DFT results

r2SCAN run on a Si vacancy with added 2 H near the interface of SiO2 on Si0.75Ge0.25(001) strained to Si, 0.9 Å into the Si0.75Ge0.25 from interface 1 (remark: one site in one model; the defect moves or rebonds away from this site; includes a wider rearrangement of the stack; not checked against measurements) finished: binding energy (positive if bound) relative to 2 separate atoms of interstitial H 8.3 Å into the Si0.75Ge0.25 (Fermi level at the VBM of Si0.75Ge0.25) = 3.54 eV, binding energy (positive if bound) relative to 2 separate atoms of interstitial H 8.3 Å into the Si0.75Ge0.25 (Fermi level at mid-gap of Si0.75Ge0.25) = 3.96 eV, binding energy (positive if bound) relative to 2 separate atoms of interstitial H 8.3 Å into the Si0.75Ge0.25 (Fermi level at the CBM of Si0.75Ge0.25) = 3.27 eV
r2SCAN run on Mo (Im-3m), W-C pair (W on Mo's site and interstitial C), 108-site supercell, 4.84 Å apart, sharing 1 host neighbour, C beside 6 Mo finished: change in relaxation volume upon pair formation = 0.0 Å3, largest shift in position of any host atom = 0.37 Å, W Bader charge = -0.13 e, minimum W-Mo distance = 2.69 Å, offset Δr(W) from the lattice site = 0.11 Å, C Bader charge = -1.49 e
r²SCAN on r²SCAN+rVV10 geometries run on a free-standing (111) film of 6 cation layers cut from polar orthorhombic (Pca21) Hf0.5Zr0.5O2, polar axis c, Hf and Zr in alternate planes, with 1 × (OH⁻ added on the positive face and H⁺ added on the negative face), doped with 1 La for Hf and 1 interstitial H per 45 Å² cell, dopants in the middle layers (remark: not checked against measurements) finished: energy of solution of hexagonal La2O3 with uptake of H2O and formation of monoclinic HfO2 = 0.475 eV per La
r²SCAN on HSE06 geometries run on HfO2 (Pca21), Ti on Hf's site next to Zr on Hf's site, charge -1, spin 1/2, about C1 symmetry, nucleus: Hf with 7 O at 2.05 to 2.26 Å, 3.54 Å from the atom with the most spin (remark: the electron may be partly the host's own) finished: net spin within the atom's Voronoi cell = 0.001 electrons
r²SCAN+rVV10 run on Pt/o-ZrO2/Pt stack in short circuit ((001)-oriented Pca2_1 film, (111)-oriented metal), tFE = 8 cation layers, Pt (fcc) strained to the FE, abrupt interfaces, single domain, P referenced to Fm-3m fluorite (remark: the same calculation in HSE06 missed its lab check; the electrode is strained by up to 5.3%; an electrode reconstructed) finished: hole barrier height for polarization directed toward the interface = 1.48 eV
rev-vdW-DF2//r²SCAN+rVV10 run on (101) face of α-cristobalite SiO2 carrying 4.9 NH2 per nm², etch step (*O)3SiF + HF(g) + H2O(g) → (*O)2SiF2 + *OH + H2O(g) (HF breaking the Si-O back bond, with H2O as the proton's relay), 1.63 nm² slab model (remark: not checked against measurements; the surface is metastable, as it has a lower form) finished: energy of the separated products relative to the separated reactants = 0.11 eV, overall reaction energy at the best site identified (reactants and products both separated) = -0.42 eV, reaction energy from separated reactants to adsorbed products = -0.31 eV
r²SCAN+rVV10//rev-vdW-DF2 run on SiH3SiH2 adsorbed on Si-terminated CoSi2(111) precovered with 3.4 (EtCp) per nm², lateral cell area: 1.49 nm² (remark: the same calculation in rev-vdW-DF2 missed its lab check on clean surfaces; the layer has a lower arrangement that the search missed) finished: formation energy relative to SiH4(g) and H2(g) = -0.29 eV
PBEsol ΔSCF on r²SCAN+rVV10 geometries run on clean (001) face of TiSi2 in the C54 structure, surface Ti atom (bonded to 7 Si, and to O of the adsorbate; level with the adsorbate-free surface's top heavy atom; one of 2 alike) beside intact adsorbed Mo(CO)6, adsorbate coverage of 0.64 per nm² (remark: its lab check passed, but had no case like this; the thin slab distorts; the surface is metastable, as it has a lower form; its calibration, in a metal, may not carry over; at best metastable, as a reacted form is lower) finished: Ti 2p3/2 BE (vs. EF, one-point calibration to experiment) = 453.98 eV
rev-vdW-DF2 run on Cr_Mo + H adatom pair in a suspended 2H-MoSe2 monolayer (remark: the same atoms are lower as another defect; its spin or shape changed in this method; not checked against measurements) finished: E_bind for neutral pair from neutral constituents (positive means attraction) = 0.52 eV
r2SCAN run on amorphous In-Ga oxide (In:Ga = 1:2), Ga atom (bonded to 4 O at 1.79 to 1.91 Å), defect-free, quenched sample 4 (remark: such values missed their lab check; a learned potential made the glass) finished: quadrupole interaction constant C_Q of the ⁷¹Ga nucleus = 15.2 MHz, electric field gradient asymmetry parameter = 0.45
HSE06//r²SCAN+rVV10 run on pristine rutile GeO2(110) after adsorption of 5.6 HCl/nm², removal of one surface atom as H2O(g), A = 1.07 nm² per surface cell (remark: not checked against measurements; an upper bound; sensitive to the slab's thickness) finished: lowest removal energy found among the sites, with any ligands supplied by the surface = 0.84 eV
PBEsol run on aluminium (Al) (Fm-3m), copper impurity atom on the (111) facet, Cu dopant occupying a surface Al lattice site in the middle of the terrace, one dopant per 8.5 Å step length, non-reconstructed (332) vicinal slab, 13.1 Å terraces, close-packed B-step with a triangular microfacet (remark: converged only to about 0.04 eV) finished: work function change relative to the clean surface = 0.00 eV
r2SCAN run on cobalt metal (Co) (Fm-3m), complex of two titanium atoms replacing two cobalt atoms, supercell of 108 sites, pair 3.44 Å apart on sites 3.51 Å apart with 4 host neighbours in common, moments aligned parallel finished: change in relaxation volume upon pair formation = -0.4 Å3, largest shift in position of any host atom = 0.09 Å, Ti Bader charge = 1.32 e, minimum Ti-Co distance = 2.52 Å, offset Δr(Ti) from the lattice site = 0.04 Å
PBE0-D3(BJ)/SMD//B3LYP-D4 run on reaction of ScCl2(H2O)–NHSc(OH)2(H2O) (model compound for ScN) with HF and the H3O⁺ ion that cleaves the Sc–N linkage in water, 3 additional explicit water molecules, 1 M preassociated etchant, incoming ligand binds to the metal first (remark: this method missed its lab check; includes the metal's uptake of water; the metal may hold too few waters; forms with a further bridge, which can be much lower, were left out) finished: complexation free energy at 25 °C (reactant complex minus separated reactants) = -144.3 kJ/mol, free energy of the Sc–F bond-forming transition state TS1 relative to the isolated reactants at 25 °C = -107.5 kJ/mol, free energy at 25 °C of the intermediate with the bond unbroken and a new non-aqua ligand on the metal centre, relative to the isolated reactants = -171.7 kJ/mol, ΔG of the product complex vs. separated reactants (25 °C) = -239.4 kJ/mol
HISS run on oxygen-vacancy–nitrogen complex near the interface of an amorphous HfO2 film on amorphous In3GaZn2O8, depth in a-In3GaZn2O8 = 6.4 Å, relative to interface 1 (remark: one site in one model; a metastable level in HSE06; the defect moves or rebonds away from this site; includes a wider rearrangement of the stack; its depth differs with its charge; the same calculation in HSE06 missed its lab check) finished: (+4/+3) charge transition level above the a-In3GaZn2O8 VBM = 1.91 eV
RPBE run on Zn/Ru(0001) (single adatom, 1 ML H in fcc hollows) (remark: the same calculation in r2SCAN+rVV10 missed its lab check on barriers; it may desorb before it hops) finished: adatom migration barrier for hopping in the most favourable direction = 0.053 eV